DFT results

According to r2SCAN, the (021) surface of SrBeSi5 in Cmc21 has a surface energy of 1.0 J m-2. According to PBEsol, the (132) surface of Zr3O in Cmc21 has a surface energy of 2.0 J m-2.